Relaxed structures from a DFT study of interstitial H in amorphous In-Sb oxide (In:Sb = 5:1)

They can include metastable forms and reference structures, such as a clean host or a free molecule. Learned potentials proposed many of the starting structures, and made any amorphous part.

A periodic cell (HIn50O100Sb10, charge +1), relaxed in r2SCAN:
161
Lattice="12.8321 0 0 0 12.8321 0 0 0 12.8321" pbc="T T T"
O 3.1 0.947 0.05
O 8.794 5.494 0.213
O 8.73 9.911 0.34
In 4.609 12.351 0.307
O 5.599 5.279 0.642
O 6.071 10.611 0.646
Sb 12.342 12.173 0.559
In 3.017 9.616 0.774
O 11.652 10.315 0.78
In 5.235 3.134 1.013
O 1.017 3.527 0.964
In 10.425 6.641 1.326
O 8.345 12.503 1.367
In 11.81 2.869 1.489
O 12.584 7.253 1.46
O 5.757 1.008 1.561
O 6.761 7.809 1.57
In 2.043 1.764 1.679
In 1.018 5.573 1.745
Sb 7.828 1.508 1.788
In 7.365 5.507 1.835
In 4.748 6.999 1.812
O 3.543 11.372 1.815
O 0.947 12.709 1.804
In 9.725 10.817 2.004
O 7.096 3.344 2.088
O 3.633 3.013 2.221
O 11.482 4.846 2.163
O 3.011 6.025 2.174
O 1.414 9.973 2.222
O 11.152 12.422 2.158
O 9.667 2.169 2.409
O 10.429 8.717 2.516
In 6.416 9.793 2.519
In 12.503 8.976 2.592
O 4.221 8.972 2.672
O 9.01 6.217 2.938
Sb 2.047 11.677 3.038
O 12.798 2.012 3.135
O 2.925 0.566 3.364
H 9.512 2.409 3.354
O 5.67 5.712 3.397
O 8.279 10.194 3.407
In 5.029 0.657 3.607
In 3.663 4.511 3.569
O 7.428 1.046 3.653
O 5.658 11.418 3.929
In 10.39 4.908 3.951
O 1.46 5.061 3.982
In 11.744 0.28 4.053
In 9.191 8.236 4.117
O 0.508 11.738 4.285
O 6.054 8.69 4.414
O 5.267 2.509 4.644
Sb 4.319 9.576 4.605
O 2.83 10.794 4.607
In 7.758 12.011 4.64
In 0.637 3.204 4.722
O 0.216 8.631 4.676
O 10.75 6.798 4.765
O 10.009 12.054 4.76
O 9.358 3.279 4.89
O 2.587 2.781 4.993
O 11.781 4.134 5.343
In 5.994 6.126 5.446
O 3.209 8.163 5.399
O 10.571 9.34 5.521
In 7.356 2.598 5.573
O 4.068 4.961 5.608
In 2.241 6.31 5.568
O 7.98 7.41 5.604
O 11.695 1.514 5.776
In 0.886 10.29 5.875
Sb 11.829 7.779 6.016
O 7.193 0.564 6.141
Sb 4.057 2.732 6.238
O 8.239 10.68 6.201
O 7.372 4.747 6.348
In 6.846 9.107 6.393
O 4.916 10.069 6.418
Sb 10.611 3.043 6.527
O 0.329 6.38 6.46
Sb 10.166 11.048 6.472
O 4.084 0.801 6.631
O 12.103 11.378 6.699
In 8.929 6.156 7.019
O 5.553 7.419 7.053
O 5.742 2.87 7.202
O 2.304 10.374 7.337
O 8.909 2.473 7.378
O 10.539 7.389 7.439
O 1.307 0.924 7.521
O 10.364 4.723 7.509
O 12.744 8.776 7.47
O 10.137 12.737 7.55
In 3.637 8.705 7.63
In 5.945 0.364 7.724
O 2.821 6.66 7.658
In 12.161 0.405 7.769
O 2.987 3.332 7.757
In 2.8 12.327 7.843
O 11.901 2.742 8.04
O 9.965 10.187 8.265
O 7.337 8.982 8.399
In 7.093 3.981 8.521
In 0.889 6.943 8.484
In 1.156 2.635 8.727
O 4.658 12.009 8.747
In 8.81 0.82 8.8
O 7.554 11.893 8.762
In 3.37 5.018 8.876
O 8.018 6.038 8.878
In 11.164 8.595 9.026
O 6.911 1.696 9.129
O 5.422 5.221 9.15
In 6.266 7.256 9.06
O 1.119 4.795 9.202
In 11.546 4.65 9.33
Sb 8.323 10.249 9.438
O 1.94 8.448 9.552
O 4.626 8.644 9.594
O 12.104 6.768 9.811
O 2.088 11.912 9.786
O 12.52 0.629 9.907
O 9.748 1.835 10.349
O 9.321 8.634 10.257
In 4.976 10.787 10.298
O 2.178 2.43 10.532
In 1.304 10.206 10.643
O 12.342 3.229 10.739
O 7.277 3.873 10.696
O 10.029 4.951 10.65
O 12.133 9.415 10.724
O 9.221 11.301 10.803
O 3.459 5.625 10.919
O 6.859 10.03 10.868
In 8.931 6.619 10.994
In 6.382 1.847 11.11
In 3.225 7.685 11.065
O 6.795 7.001 11.194
In 1.804 0.489 11.295
Sb 11.431 1.504 11.262
In 5.559 5.076 11.356
O 6.019 12.654 11.545
In 1.344 4.027 11.567
O 4.907 3.076 11.828
In 9.024 3.609 11.872
In 12.697 7.497 11.9
In 10.391 9.77 11.905
O 3.656 10.785 11.866
O 1.677 8.672 12.216
O 0.902 11.568 12.208
O 10.907 12.597 12.153
O 10.599 7.568 12.305
O 0.95 5.822 12.393
In 7.721 11.634 12.361
In 6.512 8.667 12.491
O 0.06 1.248 12.701
O 7.833 1.97 12.707
O 10.617 2.588 12.722
O 4.401 8.114 12.786

A periodic cell (HIn50O100Sb10, charge +1), relaxed in HSE06:
161
Lattice="12.8321 0 0 0 12.8321 0 0 0 12.8321" pbc="T T T"
O 8.797 5.492 0.211
In 4.607 12.345 0.284
O 8.741 9.91 0.355
O 5.628 5.284 0.639
Sb 12.327 12.185 0.568
O 6.083 10.601 0.651
In 3.018 9.615 0.78
O 11.641 10.334 0.767
In 5.259 3.148 1.013
O 1.009 3.514 0.98
In 10.447 6.618 1.335
O 8.351 12.522 1.339
In 11.799 2.866 1.503
O 12.602 7.225 1.49
O 5.752 1.013 1.551
In 2.086 1.756 1.626
O 6.758 7.816 1.555
In 1.062 5.573 1.718
Sb 7.816 1.506 1.785
In 7.382 5.502 1.837
In 4.767 7.005 1.808
O 3.523 11.378 1.785
O 0.945 12.73 1.796
In 9.735 10.82 1.996
O 7.091 3.339 2.104
O 3.042 6.018 2.15
O 3.64 3.037 2.199
O 11.459 4.827 2.177
O 1.4 9.998 2.22
O 11.169 12.398 2.189
O 9.635 2.156 2.41
O 10.456 8.732 2.528
In 6.447 9.789 2.514
In 12.52 8.961 2.589
O 4.233 8.978 2.665
O 9.029 6.221 2.931
Sb 2.049 11.695 3.024
O 12.737 2.021 3.169
O 2.951 0.571 3.321
H 9.486 2.415 3.345
O 5.691 5.723 3.394
O 8.298 10.208 3.403
In 5.052 0.646 3.587
O 7.412 1.014 3.637
In 3.686 4.521 3.554
O 5.656 11.407 3.921
In 10.4 4.918 3.971
O 1.5 5.083 3.965
In 11.741 0.28 4.083
In 9.226 8.245 4.123
O 0.544 11.786 4.298
O 6.069 8.713 4.4
Sb 4.34 9.594 4.58
O 2.847 10.793 4.567
O 5.26 2.468 4.668
In 0.665 3.252 4.661
O 0.201 8.678 4.69
In 7.769 12.009 4.653
O 10.787 6.812 4.755
O 10.011 12.057 4.804
O 9.365 3.294 4.898
O 2.581 2.781 5.035
O 11.798 4.104 5.338
In 6.006 6.115 5.441
O 3.241 8.17 5.372
In 7.365 2.592 5.61
O 4.072 4.981 5.573
In 2.274 6.327 5.565
O 8.007 7.416 5.595
O 10.566 9.338 5.553
O 11.637 1.476 5.822
In 0.884 10.324 5.867
Sb 11.84 7.795 6.019
O 7.161 0.559 6.142
Sb 4.063 2.721 6.249
O 8.244 10.68 6.206
O 7.381 4.753 6.344
O 0.361 6.418 6.436
In 6.862 9.099 6.382
O 4.935 10.059 6.392
Sb 10.622 3.033 6.519
Sb 10.167 11.044 6.497
O 4.078 0.825 6.72
O 12.099 11.38 6.708
In 8.928 6.154 7.021
O 5.578 7.417 7.035
O 5.748 2.912 7.186
O 2.319 10.372 7.303
O 8.937 2.438 7.354
O 10.557 7.36 7.427
O 10.351 4.705 7.491
O 12.727 8.771 7.487
O 1.3 0.904 7.576
In 3.665 8.713 7.581
O 10.143 12.69 7.62
In 5.949 0.332 7.745
O 2.823 6.69 7.656
In 12.151 0.409 7.795
O 3.017 3.37 7.756
In 2.792 12.311 7.88
O 11.926 2.771 8.031
O 9.948 10.15 8.268
O 7.321 9.001 8.403
In 7.053 4.014 8.525
In 0.887 6.952 8.474
In 1.184 2.671 8.676
In 8.804 0.834 8.8
O 7.574 11.89 8.789
O 4.658 11.973 8.752
In 3.364 5.056 8.886
O 7.997 6.044 8.857
In 11.148 8.566 9.025
O 6.895 1.688 9.124
In 6.263 7.268 9.053
O 1.139 4.801 9.199
O 5.411 5.246 9.152
In 11.514 4.641 9.316
Sb 8.326 10.239 9.449
O 1.893 8.429 9.599
O 4.604 8.645 9.561
O 12.102 6.74 9.791
O 2.061 11.877 9.8
O 12.469 0.622 9.932
O 9.315 8.608 10.26
In 4.973 10.754 10.293
O 9.726 1.823 10.369
O 2.109 2.423 10.523
O 9.991 4.955 10.623
O 12.281 3.241 10.745
O 7.268 3.876 10.68
O 12.115 9.375 10.729
In 1.268 10.188 10.668
O 9.224 11.252 10.827
O 3.491 5.67 10.912
O 6.853 10.019 10.868
In 8.914 6.615 11.009
In 6.392 1.848 11.111
In 3.223 7.707 11.064
O 6.792 7.01 11.186
In 1.751 0.482 11.268
Sb 11.405 1.507 11.28
In 5.556 5.08 11.357
In 1.264 3.995 11.559
O 6.042 12.662 11.564
O 4.93 3.079 11.837
In 9.018 3.615 11.866
In 12.703 7.475 11.873
In 10.386 9.732 11.92
O 3.68 10.764 11.867
O 1.67 8.668 12.239
O 0.86 11.579 12.198
O 10.886 12.631 12.193
O 10.621 7.543 12.322
O 0.935 5.797 12.381
In 7.722 11.614 12.368
In 6.487 8.665 12.488
O 0.043 1.254 12.697
O 7.813 2.016 12.722
O 10.614 2.61 12.729
O 3.087 0.919 12.831
O 4.393 8.117 12.786

A periodic cell (HIn50O100Sb10, charge -1), relaxed in r2SCAN:
161
Lattice="12.8321 0 0 0 12.8321 0 0 0 12.8321" pbc="T T T"
O 8.788 5.501 0.241
O 8.734 9.961 0.325
In 4.57 12.401 0.296
Sb 12.357 12.104 0.565
O 5.573 5.292 0.684
O 6.083 10.667 0.672
In 2.986 9.662 0.773
O 11.681 10.244 0.785
O 0.844 3.462 0.917
In 5.213 3.072 0.964
In 10.421 6.63 1.337
O 12.624 7.207 1.419
O 5.615 1.022 1.535
O 8.346 12.538 1.452
In 1.97 1.761 1.606
In 11.628 2.831 1.584
O 6.738 7.855 1.608
In 1.048 5.484 1.676
Sb 8.031 1.62 1.841
In 4.716 7.032 1.792
O 3.534 11.418 1.849
O 0.946 12.678 1.777
In 7.341 5.52 1.861
O 3.455 3.197 1.964
O 7.082 3.371 1.977
In 9.714 10.796 2.022
O 11.485 4.863 2.175
O 2.95 6.117 2.227
O 1.399 9.992 2.22
O 11.177 12.343 2.18
O 9.734 2.257 2.485
O 10.424 8.669 2.499
In 12.504 8.939 2.545
In 6.369 9.877 2.564
O 4.156 8.98 2.677
O 8.993 6.2 2.957
O 12.816 1.959 3.119
Sb 2.023 11.696 3.064
O 2.815 0.629 3.391
O 5.586 5.806 3.434
O 8.277 10.164 3.41
In 4.965 0.668 3.543
In 3.798 4.503 3.495
O 7.329 1.147 3.627
O 5.73 11.546 3.912
O 1.635 4.793 3.982
In 10.384 4.854 3.96
In 11.683 0.305 4.06
In 9.173 8.197 4.108
O 0.5 11.777 4.312
O 6.021 8.734 4.389
O 4.524 2.545 4.467
H 6.827 4.018 4.453
O 0.195 8.682 4.638
Sb 4.207 9.408 4.623
O 2.826 10.759 4.604
In 7.741 12.074 4.608
In 0.62 3.067 4.747
O 10.782 6.794 4.732
O 9.972 12.063 4.738
O 9.422 3.429 5.108
In 7.453 2.663 5.44
O 11.851 4.167 5.355
O 3.128 8.015 5.401
In 6.09 5.952 5.526
O 10.548 9.346 5.498
In 2.254 6.086 5.612
O 7.988 7.384 5.622
O 4.079 4.855 5.679
O 11.746 1.537 5.779
In 0.852 10.313 5.886
Sb 11.844 7.798 5.971
O 7.308 0.64 6.137
O 2.028 3.054 6.21
O 8.197 10.693 6.169
Sb 4.003 2.787 6.342
O 0.353 6.406 6.422
In 6.823 9.083 6.363
O 4.843 9.978 6.395
Sb 10.126 11.051 6.452
O 4.062 0.82 6.63
Sb 10.694 3.108 6.596
O 7.453 4.882 6.725
O 12.063 11.377 6.693
O 5.856 2.842 6.943
O 5.566 7.378 7.055
In 8.988 6.198 7.165
O 2.297 10.31 7.324
O 10.576 7.441 7.416
O 12.755 8.78 7.446
O 9.011 2.535 7.5
O 10.119 12.747 7.503
In 5.951 0.428 7.641
O 1.312 0.752 7.628
O 10.501 4.782 7.604
O 2.836 6.574 7.683
In 3.624 8.629 7.657
In 12.141 0.401 7.816
In 2.854 12.243 7.83
O 12.005 2.7 8.059
O 3.534 3.154 8.227
O 9.94 10.203 8.251
In 1.392 2.699 8.399
O 7.298 9.053 8.386
In 7.094 3.899 8.543
In 0.887 6.907 8.46
O 7.544 11.932 8.73
O 4.734 11.973 8.665
In 8.79 0.834 8.752
In 3.451 5.045 8.998
In 11.165 8.621 9.015
O 6.857 1.735 9.098
O 1.14 4.756 9.14
O 8.163 6.243 9.06
In 6.325 7.286 9.085
O 5.531 5.257 9.189
In 11.601 4.605 9.399
Sb 8.302 10.295 9.441
O 1.964 8.41 9.522
O 4.645 8.661 9.596
O 12.126 6.78 9.812
O 2.193 11.813 9.799
O 12.386 0.412 9.958
O 9.337 8.715 10.274
In 4.977 10.834 10.296
O 9.683 1.753 10.377
O 2.018 2.362 10.423
In 1.289 10.159 10.612
O 7.339 3.871 10.703
O 12.128 9.425 10.704
O 12.214 3.138 10.787
O 10.119 4.979 10.757
O 9.181 11.372 10.794
O 6.852 10.066 10.876
O 3.574 5.708 10.97
In 8.971 6.657 11.032
In 6.414 1.856 11.109
In 3.273 7.733 11.073
In 1.715 0.448 11.204
Sb 11.361 1.393 11.277
O 6.805 7.053 11.268
In 5.648 5.122 11.396
O 6.008 12.672 11.527
In 1.195 3.863 11.565
O 4.937 3.114 11.769
In 9.06 3.608 11.887
In 12.7 7.451 11.9
In 10.395 9.841 11.884
O 3.694 10.791 11.896
O 1.675 8.652 12.199
O 0.91 11.5 12.197
O 10.858 12.477 12.226
O 0.959 5.739 12.316
O 10.604 7.596 12.319
In 7.726 11.722 12.408
In 6.538 8.733 12.534
O 0.027 1.149 12.652
O 7.854 1.924 12.713
O 10.567 2.474 12.732
O 3.013 0.943 12.8
O 4.402 8.183 12.812

A periodic cell (HIn50O100Sb10, charge -1), relaxed in HSE06:
161
Lattice="12.8321 0 0 0 12.8321 0 0 0 12.8321" pbc="T T T"
O 8.795 5.511 0.233
O 8.747 9.954 0.338
In 4.574 12.401 0.289
Sb 12.342 12.121 0.561
O 5.602 5.292 0.69
O 6.093 10.644 0.679
In 2.99 9.65 0.763
O 11.668 10.268 0.762
O 0.862 3.457 0.933
In 5.247 3.081 0.98
In 10.434 6.627 1.337
O 12.639 7.197 1.428
O 8.354 12.558 1.417
O 5.613 1.025 1.527
In 2.003 1.748 1.588
In 11.628 2.834 1.598
In 1.073 5.491 1.64
O 6.719 7.852 1.607
Sb 8.049 1.625 1.842
In 4.723 7.017 1.805
O 3.523 11.395 1.813
O 0.943 12.679 1.762
In 7.363 5.517 1.858
O 3.492 3.17 1.982
O 7.098 3.372 2.005
In 9.721 10.796 2.012
O 11.478 4.859 2.179
O 2.97 6.07 2.198
O 1.389 9.996 2.202
O 11.192 12.317 2.199
O 9.754 2.223 2.462
O 10.448 8.677 2.503
In 12.514 8.932 2.538
In 6.384 9.883 2.57
O 4.145 8.952 2.681
O 9.011 6.215 2.944
Sb 2.031 11.689 3.038
O 12.805 1.965 3.135
O 2.845 0.603 3.343
O 8.297 10.162 3.4
In 4.993 0.68 3.529
In 3.804 4.482 3.509
O 5.581 5.79 3.458
O 7.362 1.143 3.616
O 5.764 11.574 3.882
O 1.668 4.799 4.009
In 10.418 4.894 3.975
In 11.691 0.296 4.068
In 9.196 8.206 4.112
O 0.536 11.803 4.307
O 6.022 8.766 4.379
O 4.503 2.512 4.497
H 6.798 3.975 4.507
O 0.178 8.727 4.645
Sb 4.198 9.378 4.612
O 2.844 10.739 4.558
In 7.745 12.078 4.615
In 0.638 3.083 4.733
O 10.82 6.824 4.715
O 9.971 12.072 4.768
O 9.437 3.479 5.094
O 11.871 4.161 5.359
O 3.133 7.995 5.387
In 7.489 2.651 5.486
In 6.09 5.914 5.545
O 10.539 9.346 5.524
In 2.268 6.083 5.627
O 8.009 7.383 5.62
O 4.071 4.833 5.691
O 11.714 1.528 5.776
In 0.846 10.346 5.877
Sb 11.852 7.822 5.973
O 7.242 0.629 6.125
O 2.029 2.99 6.197
O 8.198 10.691 6.164
Sb 3.994 2.778 6.359
O 0.371 6.448 6.409
In 6.829 9.069 6.356
O 4.836 9.941 6.375
Sb 10.12 11.051 6.462
Sb 10.702 3.101 6.57
O 4.052 0.836 6.717
O 12.054 11.389 6.679
O 7.449 4.881 6.769
O 5.837 2.852 6.963
O 5.588 7.366 7.042
In 8.984 6.194 7.183
O 2.305 10.327 7.289
O 9.029 2.468 7.408
O 10.599 7.407 7.407
O 12.737 8.793 7.454
O 10.47 4.749 7.602
In 3.621 8.644 7.645
O 10.124 12.708 7.551
In 5.945 0.415 7.671
O 1.298 0.747 7.684
O 2.837 6.599 7.69
In 12.129 0.412 7.819
In 2.841 12.242 7.867
O 12.005 2.703 8.032
O 3.505 3.202 8.219
O 9.919 10.176 8.243
In 1.382 2.708 8.397
In 0.883 6.927 8.448
O 7.264 9.093 8.391
In 6.999 3.9 8.552
In 8.798 0.851 8.749
O 4.731 11.949 8.68
O 7.567 11.944 8.763
In 3.424 5.071 9.011
In 11.148 8.606 9.007
O 6.86 1.736 9.108
O 1.127 4.769 9.101
O 8.157 6.309 9.058
In 6.319 7.304 9.08
O 5.505 5.284 9.203
In 11.592 4.615 9.376
Sb 8.307 10.293 9.449
O 1.951 8.42 9.526
O 4.632 8.662 9.58
O 12.133 6.778 9.797
O 2.166 11.798 9.815
O 12.347 0.429 9.963
O 9.334 8.704 10.271
In 4.992 10.815 10.299
O 9.67 1.754 10.386
O 1.982 2.366 10.429
In 1.255 10.154 10.619
O 7.334 3.888 10.686
O 10.1 4.996 10.722
O 12.113 9.401 10.697
O 12.191 3.146 10.753
O 9.191 11.329 10.818
O 6.855 10.056 10.883
O 3.579 5.738 10.969
In 8.954 6.661 11.027
In 6.448 1.859 11.129
In 3.271 7.753 11.061
In 1.689 0.447 11.195
Sb 11.348 1.41 11.283
O 6.793 7.058 11.271
In 5.639 5.128 11.402
In 1.14 3.828 11.586
O 6.039 12.683 11.556
O 4.979 3.114 11.792
In 9.065 3.635 11.872
In 12.7 7.437 11.877
In 10.389 9.8 11.892
O 3.725 10.781 11.896
O 1.668 8.65 12.191
O 0.866 11.514 12.176
O 0.929 5.715 12.301
O 10.62 7.578 12.322
O 10.841 12.539 12.255
In 7.729 11.688 12.415
In 6.503 8.72 12.541
O 0.023 1.162 12.64
O 7.862 1.99 12.733
O 10.598 2.54 12.715
O 3.005 0.917 12.778
O 4.382 8.168 12.816

A periodic cell (HIn50O100Sb10, charge +1), relaxed in r2SCAN:
161
Lattice="12.8321 0 0 0 12.8321 0 0 0 12.8321" pbc="T T T"
O 3.177 0.969 0.174
O 8.804 5.522 0.166
O 8.729 9.951 0.342
In 4.704 12.383 0.418
Sb 12.356 12.156 0.533
O 5.572 5.289 0.665
In 2.972 9.671 0.716
O 6.096 10.654 0.68
O 11.642 10.31 0.779
O 0.996 3.489 0.964
In 5.26 3.112 1.055
In 10.429 6.663 1.307
O 12.593 7.286 1.415
O 8.393 12.582 1.384
In 11.725 2.858 1.518
O 6.708 7.84 1.598
O 5.91 1.069 1.677
Sb 8.062 1.662 1.718
In 0.949 5.548 1.736
In 2 1.77 1.751
In 7.356 5.561 1.781
In 4.691 6.997 1.787
O 0.957 12.676 1.778
O 3.57 11.357 1.87
O 7.149 3.407 2.044
In 9.715 10.826 2.025
O 11.526 4.894 2.142
O 2.973 5.938 2.088
O 11.155 12.434 2.131
O 1.402 9.954 2.191
O 9.78 2.395 2.298
O 3.702 2.9 2.332
O 10.412 8.69 2.51
In 12.479 8.979 2.58
In 6.351 9.89 2.574
O 4.108 8.909 2.685
O 8.992 6.209 2.901
Sb 2.023 11.637 3.041
O 0.021 1.985 3.107
O 2.83 0.537 3.431
O 5.584 5.74 3.428
O 8.264 10.167 3.404
In 4.898 0.757 3.598
In 3.632 4.519 3.557
O 7.972 1.247 3.718
O 5.842 11.709 3.812
H 8.845 1.651 3.926
In 10.306 4.794 3.858
In 11.739 0.274 4.023
O 1.462 5.002 4.002
In 9.145 8.205 4.096
O 0.466 11.677 4.261
O 5.984 8.771 4.392
Sb 4.142 9.357 4.622
O 2.801 10.726 4.601
In 7.76 12.056 4.638
O 5.309 2.507 4.696
O 0.148 8.59 4.659
O 9.993 12.025 4.715
In 0.61 3.133 4.76
O 10.632 6.71 4.818
O 2.577 2.74 5.015
O 9.28 3.344 5.002
O 11.745 4.116 5.271
O 3.05 8.025 5.428
In 5.944 6.114 5.476
O 10.515 9.313 5.507
O 4.045 4.894 5.641
O 7.894 7.425 5.59
O 11.68 1.527 5.727
In 7.319 2.681 5.712
In 2.172 6.147 5.66
In 0.815 10.248 5.883
Sb 11.766 7.731 5.998
O 7.169 0.618 6.119
O 8.183 10.696 6.191
Sb 4.033 2.752 6.273
O 7.319 4.788 6.416
In 6.771 9.134 6.387
O 4.783 9.99 6.376
Sb 10.119 11.032 6.447
Sb 10.588 3.086 6.525
O 0.254 6.33 6.496
O 4.079 0.817 6.659
O 12.053 11.363 6.677
In 8.908 6.174 6.994
O 5.496 7.431 7.058
O 5.699 2.906 7.268
O 2.231 10.388 7.346
O 8.898 2.518 7.441
O 12.711 8.754 7.43
O 1.285 0.92 7.51
O 10.375 4.767 7.502
O 10.487 7.417 7.45
O 10.079 12.756 7.462
In 5.941 0.369 7.727
In 12.119 0.415 7.69
O 2.797 6.619 7.696
In 3.551 8.709 7.708
O 2.936 3.323 7.786
In 2.784 12.333 7.836
O 11.896 2.748 7.985
O 9.927 10.209 8.255
O 7.279 9.022 8.394
In 0.864 6.944 8.488
In 7.08 4.024 8.568
O 4.668 11.931 8.681
In 8.81 0.823 8.794
In 1.119 2.576 8.803
O 7.536 11.914 8.758
In 3.335 4.984 8.936
O 8.005 6.082 8.879
In 11.135 8.62 9.01
O 6.9 1.701 9.137
In 6.242 7.28 9.068
O 1.097 4.797 9.207
O 5.394 5.248 9.184
In 11.581 4.667 9.295
Sb 8.291 10.267 9.441
O 1.955 8.481 9.489
O 4.615 8.669 9.625
O 12.458 0.539 9.809
O 12.094 6.808 9.81
O 2.147 11.932 9.817
O 9.293 8.659 10.25
O 9.766 1.826 10.323
In 4.968 10.841 10.331
O 2.223 2.39 10.578
O 12.423 3.145 10.588
O 10.063 4.986 10.605
In 1.251 10.227 10.569
O 7.286 3.912 10.706
O 12.108 9.451 10.691
O 9.21 11.327 10.791
O 6.846 10.066 10.892
O 3.441 5.637 10.962
In 8.919 6.633 10.976
In 3.227 7.698 11.05
In 6.399 1.88 11.114
Sb 11.47 1.458 11.192
O 6.778 7.031 11.213
In 1.943 0.441 11.402
In 5.552 5.1 11.383
In 1.319 3.965 11.611
O 6.038 12.697 11.586
In 9.089 3.624 11.809
O 4.93 3.092 11.868
In 12.685 7.496 11.893
In 10.377 9.79 11.896
O 3.693 10.903 11.924
O 1.667 8.682 12.145
O 10.912 12.59 12.144
O 0.942 11.505 12.223
O 10.589 7.599 12.285
O 0.858 5.769 12.381
In 7.755 11.692 12.381
In 6.514 8.705 12.521
O 0.128 1.183 12.598
O 7.916 1.999 12.633
O 10.758 2.664 12.581
O 4.378 8.168 12.786

A periodic cell (HIn50O100Sb10, charge +1), relaxed in HSE06:
161
Lattice="12.8321 0 0 0 12.8321 0 0 0 12.8321" pbc="T T T"
O 3.165 0.943 0.144
O 8.815 5.523 0.155
O 8.739 9.946 0.353
In 4.697 12.37 0.395
Sb 12.348 12.156 0.54
O 5.594 5.299 0.663
In 2.967 9.661 0.714
O 6.101 10.644 0.686
O 11.637 10.318 0.758
O 0.975 3.465 0.989
In 5.273 3.131 1.055
In 10.447 6.65 1.314
O 12.611 7.26 1.433
O 8.386 12.59 1.366
In 11.684 2.851 1.55
O 6.698 7.842 1.589
O 5.91 1.085 1.665
Sb 8.039 1.654 1.708
In 2.023 1.758 1.725
In 0.974 5.537 1.717
In 7.379 5.561 1.766
In 4.699 6.998 1.787
O 3.561 11.345 1.842
O 0.959 12.681 1.77
O 7.151 3.41 2.037
In 9.725 10.821 2.012
O 2.986 5.93 2.072
O 11.514 4.881 2.164
O 1.389 9.974 2.183
O 11.181 12.386 2.166
O 9.759 2.339 2.276
O 3.698 2.929 2.309
O 10.439 8.692 2.514
In 12.496 8.962 2.573
In 6.384 9.911 2.576
O 4.088 8.884 2.69
O 9.007 6.214 2.891
Sb 2.037 11.644 3.027
O 12.821 1.978 3.122
O 2.869 0.534 3.381
O 5.577 5.75 3.442
O 8.293 10.168 3.398
In 3.651 4.532 3.546
In 4.928 0.76 3.583
O 7.965 1.256 3.714
O 5.891 11.743 3.791
H 8.836 1.674 3.89
In 10.331 4.84 3.898
O 1.501 5.001 4.003
In 11.74 0.264 4.05
In 9.171 8.223 4.1
O 0.518 11.729 4.279
O 5.989 8.822 4.375
Sb 4.137 9.332 4.609
O 2.836 10.723 4.56
O 5.3 2.476 4.719
In 0.633 3.154 4.716
O 0.131 8.652 4.668
In 7.776 12.072 4.657
O 10.676 6.749 4.799
O 9.989 12.034 4.757
O 9.299 3.37 4.998
O 2.562 2.709 5.069
O 11.771 4.096 5.274
O 3.053 8.007 5.409
In 5.957 6.086 5.482
O 10.507 9.32 5.537
O 4.043 4.877 5.627
O 7.919 7.43 5.581
O 11.631 1.505 5.748
In 7.338 2.671 5.734
In 2.19 6.14 5.668
In 0.806 10.292 5.881
Sb 11.777 7.766 6
O 7.153 0.617 6.137
O 8.181 10.693 6.192
Sb 4.038 2.755 6.287
O 7.34 4.787 6.414
In 6.777 9.121 6.38
O 4.775 9.942 6.364
Sb 10.6 3.077 6.511
O 0.276 6.381 6.471
Sb 10.11 11.034 6.47
O 4.077 0.848 6.746
O 12.039 11.38 6.674
In 8.91 6.178 7.004
O 5.528 7.412 7.038
O 5.711 2.947 7.251
O 2.24 10.412 7.31
O 8.929 2.487 7.408
O 10.509 7.397 7.44
O 12.697 8.771 7.442
O 10.369 4.755 7.482
O 10.076 12.719 7.518
O 1.27 0.913 7.573
In 5.941 0.354 7.75
In 12.102 0.424 7.715
O 2.796 6.638 7.698
In 3.535 8.727 7.699
O 2.969 3.351 7.805
In 2.775 12.34 7.873
O 11.902 2.756 7.971
O 9.909 10.18 8.258
O 7.267 9.039 8.399
In 0.86 6.961 8.473
In 7.038 4.057 8.569
O 4.664 11.917 8.693
In 8.802 0.84 8.792
In 1.132 2.62 8.771
O 7.551 11.912 8.793
O 7.988 6.09 8.866
In 3.321 5.015 8.954
In 11.122 8.604 9.01
O 6.888 1.697 9.135
In 6.239 7.291 9.059
O 1.074 4.804 9.162
O 5.382 5.27 9.187
In 11.569 4.668 9.273
O 1.948 8.495 9.485
Sb 8.295 10.257 9.453
O 4.609 8.676 9.598
O 12.376 0.499 9.829
O 12.105 6.803 9.797
O 2.122 11.911 9.833
O 9.288 8.634 10.25
In 4.979 10.822 10.327
O 9.738 1.811 10.35
O 2.162 2.389 10.582
O 12.38 3.13 10.56
O 10.047 4.992 10.576
In 1.217 10.217 10.581
O 7.284 3.919 10.689
O 12.095 9.425 10.688
O 9.216 11.277 10.817
O 3.472 5.695 10.946
O 6.844 10.053 10.896
In 8.904 6.623 10.977
In 3.236 7.732 11.034
In 6.416 1.882 11.118
Sb 11.444 1.45 11.204
O 6.775 7.038 11.206
In 1.907 0.435 11.389
In 5.55 5.107 11.381
O 6.06 12.704 11.608
In 1.21 3.886 11.653
In 9.096 3.626 11.791
O 4.96 3.099 11.874
In 12.692 7.463 11.875
In 10.375 9.75 11.906
O 3.716 10.874 11.918
O 1.66 8.668 12.139
O 0.914 11.506 12.219
O 10.888 12.628 12.201
O 10.613 7.577 12.297
O 0.833 5.724 12.373
In 7.758 11.671 12.388
In 6.488 8.699 12.524
O 0.122 1.176 12.575
O 7.911 2.035 12.639
O 10.782 2.701 12.574
O 4.367 8.169 12.787
